First-principles data

- C<sub>2</sub>H<sub>8</sub>Cl<sub>2</sub>CuN<sub>4</sub> (C2/c, monoclinic): r2SCAN+rVV10 m*<sub>DOS</sub> (electrons) 15 m₀, N<sub>c</sub> at 300 K 1.5e+21 cm^-3, energy separation to the next conduction band of the same spin 0.00 eV, hole density-of-states effective mass 18 m₀, valence-band effective DOS at 300 K 2e+21 cm^-3, valence-band separation E<sub>v1</sub> − E<sub>v2</sub> within the VBM spin channel 0.00 eV
- Cs3Gd(PO4)2 (P21): DFT (r2SCAN) m*<sub>DOS</sub> (electrons) 18 m₀, N<sub>c</sub> at 300 K 2e+21 cm^-3, energy separation to the next conduction band of the same spin 0.00 eV, energy offset to the CBM of the other spin channel 0.46 eV, hole density-of-states effective mass 13 m₀, valence-band effective DOS at 300 K 1.2e+21 cm^-3
- Rb2KUBr6 (C2/m): r2SCAN+U m*<sub>DOS</sub> (electrons) 0.38 m₀, N<sub>c</sub> at 300 K 5.9e+18 cm^-3, energy separation to the next conduction band of the same spin 0.13 eV, energy offset to the CBM of the other spin channel 0.08 eV, hole density-of-states effective mass 13 m₀, valence-band effective DOS at 300 K 1.1e+21 cm^-3
- LiSrB<sub>3</sub>S<sub>6</sub> (Cc, monoclinic): DFT (r2SCAN) m*<sub>DOS</sub> (electrons) 7.4 m₀, N<sub>c</sub> at 300 K 5.1e+20 cm^-3, E<sub>CB2</sub> − E<sub>CB1</sub> 0.01 eV, effective mass of a hole (m*<sub>h</sub>) 2.6 m₀, hole density-of-states effective mass 4.2 m₀, valence-band effective DOS at 300 K 2.2e+20 cm^-3
- PdCrF<sub>6</sub> (R-3, rhombohedral): r2SCAN+U m*<sub>DOS</sub> (electrons) 11 m₀, N<sub>c</sub> at 300 K 9.3e+20 cm^-3, energy separation to the next conduction band of the same spin 0.45 eV, effective mass of a hole (m*<sub>h</sub>) 3.7 m₀, hole density-of-states effective mass 4.3 m₀, valence-band effective DOS at 300 K 2.2e+20 cm^-3
- GaAlSb2 (R3m): r2SCAN+rVV10 m*<sub>DOS</sub> (electrons) 0.071 m₀, N<sub>c</sub> at 300 K 4.7e+17 cm^-3, E<sub>CB2</sub> − E<sub>CB1</sub> 1.10 eV, effective mass of a hole (m*<sub>h</sub>) 0.32 m₀, hole density-of-states effective mass 1.1 m₀, valence-band effective DOS at 300 K 2.9e+19 cm^-3
- (N2H5)2(C2N8) (P-1): r2SCAN+rVV10 m*<sub>DOS</sub> (electrons) 6.0 m₀, N<sub>c</sub> at 300 K 3.7e+20 cm^-3, E<sub>CB2</sub> − E<sub>CB1</sub> 0.28 eV, effective mass of a hole (m*<sub>h</sub>) 2.8 m₀, hole density-of-states effective mass 5.5 m₀, valence-band effective DOS at 300 K 3.2e+20 cm^-3
- LiEu<sub>4</sub>(CN<sub>2</sub>)<sub>3</sub>I<sub>3</sub> (P6<sub>3</sub>/mmc, hexagonal): DFT (r2SCAN) m*<sub>DOS</sub> (electrons) 1.2 m₀, N<sub>c</sub> at 300 K 3.2e+19 cm^-3, energy separation to the next conduction band of the same spin 0.36 eV, energy offset to the CBM of the other spin channel 0.61 eV, effective mass of a hole (m*<sub>h</sub>) 43 m₀, hole density-of-states effective mass 15 m₀
- LiGeN (P6<sub>3</sub>mc, hexagonal): r2SCAN+rVV10 m*<sub>DOS</sub> (electrons) 1.1 m₀, N<sub>c</sub> at 300 K 2.9e+19 cm^-3, E<sub>CB2</sub> − E<sub>CB1</sub> 0.56 eV, effective mass of a hole (m*<sub>h</sub>) 0.92 m₀, hole density-of-states effective mass 6.3 m₀, valence-band effective DOS at 300 K 4e+20 cm^-3
- Fr<sub>2</sub>TlZrOF<sub>5</sub> (I4mm, tetragonal): DFT (r2SCAN) m*<sub>DOS</sub> (electrons) 2.0 m₀, N<sub>c</sub> at 300 K 7.1e+19 cm^-3, E<sub>CB2</sub> − E<sub>CB1</sub> 0.31 eV, effective mass of a hole (m*<sub>h</sub>) 1.1 m₀, hole density-of-states effective mass 5.8 m₀, valence-band effective DOS at 300 K 3.5e+20 cm^-3
- Sn2SiSe4 (P21/m): r2SCAN+rVV10 m*<sub>DOS</sub> (electrons) 0.66 m₀, N<sub>c</sub> at 300 K 1.4e+19 cm^-3, E<sub>CB2</sub> − E<sub>CB1</sub> 0.55 eV, effective mass of a hole (m*<sub>h</sub>) 0.46 m₀, hole density-of-states effective mass 0.74 m₀, valence-band effective DOS at 300 K 1.6e+19 cm^-3
- Sr<sub>3</sub>GeP<sub>4</sub> (Pnma, orthorhombic): r2SCAN+rVV10 m*<sub>DOS</sub> (electrons) 1.8 m₀, N<sub>c</sub> at 300 K 6.1e+19 cm^-3, E<sub>CB2</sub> − E<sub>CB1</sub> 0.00 eV, effective mass of a hole (m*<sub>h</sub>) 0.39 m₀, hole density-of-states effective mass 0.98 m₀, valence-band effective DOS at 300 K 2.4e+19 cm^-3
- C6H13Cl2Fe2NO11 (Cc): r2SCAN+U+rVV10 m*<sub>DOS</sub> (electrons) 20 m₀, N<sub>c</sub> at 300 K 2.3e+21 cm^-3, energy separation to the next conduction band of the same spin 0.00 eV, energy offset to the CBM of the other spin channel 0.05 eV, effective mass of a hole (m*<sub>h</sub>) 16 m₀, hole density-of-states effective mass 7.0 m₀
- zavaritskite (BiOF) (P4/nmm): DFT (r2SCAN) m*<sub>DOS</sub> (electrons) 0.57 m₀, N<sub>c</sub> at 300 K 1.1e+19 cm^-3, E<sub>CB2</sub> − E<sub>CB1</sub> 0.96 eV, effective mass of a hole (m*<sub>h</sub>) 2.5 m₀, hole density-of-states effective mass 5.2 m₀, valence-band effective DOS at 300 K 3e+20 cm^-3
- C<sub>30</sub>H<sub>22</sub>Co<sub>2</sub>N<sub>4</sub>O<sub>10</sub> (P-1, triclinic): r2SCAN+rVV10 m*<sub>DOS</sub> (electrons) 13 m₀, N<sub>c</sub> at 300 K 1.2e+21 cm^-3, energy separation to the next conduction band of the same spin 0.22 eV, hole density-of-states effective mass 22 m₀, valence-band effective DOS at 300 K 2.6e+21 cm^-3, valence-band separation E<sub>v1</sub> − E<sub>v2</sub> within the VBM spin channel 0.02 eV
- ordered Ba<sub>1.5</sub>Ca<sub>0.5</sub>PCl (Cm, monoclinic): r2SCAN+rVV10 m*<sub>DOS</sub> (electrons) 0.98 m₀, N<sub>c</sub> at 300 K 2.4e+19 cm^-3, E<sub>CB2</sub> − E<sub>CB1</sub> 0.57 eV, effective mass of a hole (m*<sub>h</sub>) 6.2 m₀, hole density-of-states effective mass 14 m₀, valence-band effective DOS at 300 K 1.3e+21 cm^-3
- CaLaMnRuO<sub>6</sub> (Pc, monoclinic): r2SCAN+U m*<sub>DOS</sub> (electrons) 0.56 m₀, N<sub>c</sub> at 300 K 1.1e+19 cm^-3, energy separation to the next conduction band of the same spin 0.02 eV, energy offset to the CBM of the other spin channel 2.04 eV, effective mass of a hole (m*<sub>h</sub>) 0.80 m₀, hole density-of-states effective mass 1.7 m₀
- Bi<sub>2</sub>MgO<sub>4</sub> (C2/m, monoclinic): DFT (r2SCAN) m*<sub>DOS</sub> (electrons) 0.54 m₀, N<sub>c</sub> at 300 K 1e+19 cm^-3, E<sub>CB2</sub> − E<sub>CB1</sub> 1.88 eV, effective mass of a hole (m*<sub>h</sub>) 1.7 m₀, hole density-of-states effective mass 3.0 m₀, valence-band effective DOS at 300 K 1.3e+20 cm^-3
- CaCuTeF (P4/nmm): DFT (r2SCAN) m*<sub>DOS</sub> (electrons) 3.7 m₀, N<sub>c</sub> at 300 K 1.8e+20 cm^-3, E<sub>CB2</sub> − E<sub>CB1</sub> 0.00 eV, effective mass of a hole (m*<sub>h</sub>) 0.72 m₀, hole density-of-states effective mass 5.0 m₀, valence-band effective DOS at 300 K 2.8e+20 cm^-3
- Al<sub>2</sub>GeO<sub>4</sub> (Ama2, orthorhombic): DFT (r2SCAN) m*<sub>DOS</sub> (electrons) 1.1 m₀, N<sub>c</sub> at 300 K 2.7e+19 cm^-3, E<sub>CB2</sub> − E<sub>CB1</sub> 0.67 eV, effective mass of a hole (m*<sub>h</sub>) 3.5 m₀, hole density-of-states effective mass 5.5 m₀, valence-band effective DOS at 300 K 3.3e+20 cm^-3
- Mg<sub>3</sub>TeO<sub>6</sub> (P2<sub>1</sub>/c, monoclinic): DFT (r2SCAN) m*<sub>DOS</sub> (electrons) 0.44 m₀, N<sub>c</sub> at 300 K 7.4e+18 cm^-3, E<sub>CB2</sub> − E<sub>CB1</sub> 1.11 eV, effective mass of a hole (m*<sub>h</sub>) 5.7 m₀, hole density-of-states effective mass 11 m₀, valence-band effective DOS at 300 K 9e+20 cm^-3
- NaTi<sub>2</sub>I<sub>6</sub> (C2, monoclinic): r2SCAN+U+rVV10 m*<sub>DOS</sub> (electrons) 2.1 m₀, N<sub>c</sub> at 300 K 7.5e+19 cm^-3, energy separation to the next conduction band of the same spin 0.18 eV, energy offset to the CBM of the other spin channel 0.96 eV, effective mass of a hole (m*<sub>h</sub>) 3.4 m₀, hole density-of-states effective mass 3.8 m₀
- K2Mg3Cl8 (C2/m): r2SCAN+rVV10 m*<sub>DOS</sub> (electrons) 0.44 m₀, N<sub>c</sub> at 300 K 7.2e+18 cm^-3, E<sub>CB2</sub> − E<sub>CB1</sub> 1.72 eV, effective mass of a hole (m*<sub>h</sub>) 6.2 m₀, hole density-of-states effective mass 13 m₀, valence-band effective DOS at 300 K 1.2e+21 cm^-3
- KLuMnS<sub>3</sub> (Cmcm, orthorhombic): DFT (r2SCAN) m*<sub>DOS</sub> (electrons) 5.1 m₀, N<sub>c</sub> at 300 K 2.9e+20 cm^-3, energy separation to the next conduction band of the same spin 0.04 eV, effective mass of a hole (m*<sub>h</sub>) 3.3 m₀, hole density-of-states effective mass 6.0 m₀, valence-band effective DOS at 300 K 3.7e+20 cm^-3
- Fr<sub>2</sub>PmAgBr<sub>6</sub> (Fm-3m, cubic): r2SCAN+rVV10 m*<sub>DOS</sub> (electrons) 0.92 m₀, N<sub>c</sub> at 300 K 2.2e+19 cm^-3, E<sub>CB2</sub> − E<sub>CB1</sub> 0.02 eV, effective mass of a hole (m*<sub>h</sub>) 0.78 m₀, hole density-of-states effective mass 6.7 m₀, valence-band effective DOS at 300 K 4.4e+20 cm^-3
- Li<sub>2</sub>AgOsCl<sub>8</sub> (P-1, triclinic): r2SCAN+rVV10 m*<sub>DOS</sub> (electrons) 8.9 m₀, N<sub>c</sub> at 300 K 6.7e+20 cm^-3, energy separation to the next conduction band of the same spin 0.01 eV, effective mass of a hole (m*<sub>h</sub>) 2.3 m₀, hole density-of-states effective mass 4.6 m₀, valence-band effective DOS at 300 K 2.4e+20 cm^-3
- IrSeCl (P3m1, trigonal): r2SCAN+rVV10 m*<sub>DOS</sub> (electrons) 4.3 m₀, N<sub>c</sub> at 300 K 2.2e+20 cm^-3, E<sub>CB2</sub> − E<sub>CB1</sub> 0.03 eV, effective mass of a hole (m*<sub>h</sub>) 1.2 m₀, hole density-of-states effective mass 4.6 m₀, valence-band effective DOS at 300 K 2.5e+20 cm^-3
- TlSeO4 (R32): DFT (r2SCAN) m*<sub>DOS</sub> (electrons) 0.73 m₀, N<sub>c</sub> at 300 K 1.6e+19 cm^-3, E<sub>CB2</sub> − E<sub>CB1</sub> 2.59 eV, effective mass of a hole (m*<sub>h</sub>) 5.6 m₀, hole density-of-states effective mass 11 m₀, valence-band effective DOS at 300 K 8.7e+20 cm^-3
- MnSb<sub>2</sub>S<sub>4</sub> (Pnma, orthorhombic): DFT (r2SCAN) m*<sub>DOS</sub> (electrons) 0.88 m₀, N<sub>c</sub> at 300 K 2.1e+19 cm^-3, energy separation to the next conduction band of the same spin 0.01 eV, effective mass of a hole (m*<sub>h</sub>) 1.7 m₀, hole density-of-states effective mass 2.3 m₀, valence-band effective DOS at 300 K 8.5e+19 cm^-3
- C<sub>14</sub>H<sub>9</sub>O<sub>10</sub>S<sub>2</sub>Yb (P-1, triclinic): r2SCAN+rVV10 m*<sub>DOS</sub> (electrons) 20 m₀, N<sub>c</sub> at 300 K 2.3e+21 cm^-3, energy separation to the next conduction band of the same spin 1.42 eV, effective mass of a hole (m*<sub>h</sub>) 8.6 m₀, hole density-of-states effective mass 11 m₀, valence-band effective DOS at 300 K 9.4e+20 cm^-3
- Ba4BiAsCl2 (P2/m, no. 10): r2SCAN+rVV10 m*<sub>DOS</sub> (electrons) 0.84 m₀, N<sub>c</sub> at 300 K 1.9e+19 cm^-3, E<sub>CB2</sub> − E<sub>CB1</sub> 0.01 eV, effective mass of a hole (m*<sub>h</sub>) 1.0 m₀, hole density-of-states effective mass 2.4 m₀, valence-band effective DOS at 300 K 9.2e+19 cm^-3
- Sr2InF7 (P21/c): DFT (r2SCAN) m*<sub>DOS</sub> (electrons) 0.61 m₀, N<sub>c</sub> at 300 K 1.2e+19 cm^-3, E<sub>CB2</sub> − E<sub>CB1</sub> 0.68 eV, hole density-of-states effective mass 26 m₀, valence-band effective DOS at 300 K 3.4e+21 cm^-3, splitting of the top two valence bands 0.00 eV